Compound  System  Method  Remark  In 3d binding energy relative to the average for indium in the defect-free film [eV]
amorphous InGaZnO4 (cooled at 270 K/ps)  In atom (with a share of the trapped electrons; neighbours O at 2.08, 2.13 and 2.29 Å; nearest metal In at 3.08 Å; 1.74 Å from the defect) at an O vacancy (charge 0; the missing O was bonded to 2 In and 1 Ga; nearest metals In at 1.7 Å, In at 2.1 Å, Ga at 2.4 Å, Ga at 3.1 Å and Ga at 3.4 Å)  r2SCAN ΔSCF  not checked against measurements; a learned potential made the glass; the structure isn't a minimum in HSE06  -0.65